ωB97X-D3(BJ) run on the reactant complex of the gas-phase protolysis NbF4I + HI → NbF3I2 + HF, singlet finished: r_Nb–F (bond cleaved in the reaction) = 1.86 angstrom, Mayer bond order for the niobium–fluorine bond that undergoes cleavage in the reaction = 0.94, r_H–I (bond cleaved in the reaction) = 1.61 angstrom, Mayer bond order for the hydrogen–iodine bond that undergoes cleavage in the reaction = 0.97, Nb-I bond distance (bond that forms during the reaction) = 3.15 angstrom, MBO(Nb–I) for the bond formed during the reaction = 0.34
r²SCAN run on interstitially incorporated Pd in amorphous W36Si14N50, initially placed in the largest voids and relaxed, averaged over sites (remark: a learned potential made the glass) finished: QTAIM charge of Pd at the equilibrium position = -0.04 e, V_Bader(Pd) at the energy minimum = 19.7 Å³, local moment on the Pd atom at its resting site = 0 μ_B, d_min(Pd–X) at rest, X = any neighbouring atom = 2.16 angstrom